Calculated properties

When Y3Ru2In in P4/mmm, No. 123 (+2% biaxial strain in the (110) plane, other dimensions held) is calculated with HSE06, the density of states within about 0.2 eV of the Fermi energy is 0.434 states/eV per atom, the total energy per atom referenced to zero strain is 10.38 meV per atom and the mean in-plane normal stress in the tension-positive convention is 3.606 GPa. When Si in Ia-3 (+1% biaxial strain in the (111) plane, other dimensions held) is calculated with HSE06, the total energy per atom referenced to zero strain is 2.548 meV per atom and the mean in-plane normal stress in the tension-positive convention is 2.294 GPa. When K2TiCl2I4 in C2/m, No. 12 is calculated with r²SCAN, the formation energy per atom is -1.62 eV per atom. When cubic perovskite CsCaCl3 in Pm-3m, No. 221 is calculated with HSE06+BSE, the electron–hole binding energy of the lowest direct excitonic state is 1.321 eV, the lowest dipole-allowed exciton energy is 5.692 eV and the refractive index at λ = 589 nm from the Bethe–Salpeter equation is 1.759. Measurements on it find a refractive index of 1.603 (at 589 nm). We ran r²SCAN on MgLaNi2Ga2 in P-3m1, No. 164 and found that its formation energy per atom is -0.50 eV per atom. When SrGaPO in P3m1, No. 156 is calculated with r²SCAN (remark: doubtful: two programs disagree under PBEsol), the average nearest-neighbor distance at the 3-coordinate Sr site is 2.430 angstrom. When Ba4S3O in C2/m, No. 12 (on the lattice of Ra4S3O) is calculated with r²SCAN (remark: without LO-TO splitting), the highest-frequency Γ mode without LO–TO splitting is 257 cm-1. We ran PET-OMat-S (machine-learned potential) on Zn2NiCu in P4/mmm and found that its mean atomic volume is 12.5 Å^3/atom. When Hf8AlPb3 in P422 is calculated with r²SCAN, the mean atomic volume is 22.5 Å^3/atom. We ran r²SCAN on fluorite-type CoSi2 in Fm-3m (+1% biaxial strain in the (110) plane) and found that its calculated density is 5.035 g/cc, its average nearest-neighbour interatomic distance is 2.305 angstrom, its minimum first-shell distance around Si is 2.305 angstrom, its maximum first-shell bond length around silicon is 2.316 angstrom and its ε_⊥ (normal to the (110) plane) is -0.858 %. As measured, unstrained CoSi2 (cubic, Fm-3m) has a density of 4.9 g/cm³ (298 K). When Zn7S5Te2 in R3m, No. 160 is calculated with Stillinger-Weber (force field) (remark: without LO-TO splitting), the highest-frequency Γ mode without LO–TO splitting is 448 cm-1. When Zn2P2Se5S in P1, No. 1 is calculated with rVV10 (remark: doubtful), the orientationally averaged effective hole mass (harmonic average) is 0.661 m_0. We ran MACE-MPA-0 (machine-learned potential) on Mn2AlPd9 in P-3m1, No. 164 and found that its modulus of rigidity (Hill average) is 53.91 GPa, its Hill Young's modulus E_H is 143.6 GPa, its highest Γ-point phonon frequency of the simulation cell is 209.4 cm-1, its mixing enthalpy with respect to Pm-3m MnPd3 and Pm-3m AlPd3 is -2.817 meV per atom, its ν_VRH is 0.332 and its polycrystalline P-wave velocity is 4.647 km/s. When ordered Cd0.75Zn0.25O in Cmmm, No. 65 is calculated with r²SCAN (remark: doubtful), the average nearest-neighbour interatomic distance is 2.227 angstrom. When CdRuPdIn in F-43m is calculated with WC, the formation energy per atom is -0.11 eV per atom. When wurtzite GaN in P63mc (+2.4% uniaxial strain along [1-100], other dimensions held) is calculated with N12-SX, the calculated band gap E_g is 3.24 eV. Measurements on unstrained GaN (2H, P63mc) find a band gap of 3.4 eV. When Au2CdSnS3Te in Cm is calculated with r²SCAN (remark: without LO-TO splitting), the highest-frequency Γ mode without LO–TO splitting is 344 cm-1. When YRu2AlSi in I4mm, No. 107 is calculated with AM05, the density of states within about 0.2 eV of the Fermi energy is 0.398 states/eV per atom. We ran SevenNet-0 (machine-learned potential) on Ca2O5I in C2, No. 5 and found that its formation energy per atom is -1.82 eV per atom. When Ba4AsSe2Cl in P2/m, No. 10 is calculated with PET-MAD-S 1.6+D3(BJ) (machine-learned potential), the softest optical mode frequency at q = 0 (negative if unstable) is 50.84 cm-1. We ran rMS-RPBEl on La3In2 in Immm (-2.4% biaxial strain in the (010) plane) and found that its density of states within about 0.2 eV of the Fermi energy is 0.812 states/eV per atom. When HfTi3N4 in Pm-3m is calculated with HISS, the calculated band gap E_g is 0.00 eV. When InAl2N3 in P3m1, No. 156 (+1.5% uniaxial strain along [0001]) is calculated with PBEsol+D3(BJ), the total energy per atom referenced to zero strain is 2.835 meV per atom and the longitudinal stress in uniaxial tension (+) or compression (−) is 5.062 GPa. When TiTaC in I41md, No. 109 is calculated with PBEsol, the formation energy per atom is -0.64 eV per atom.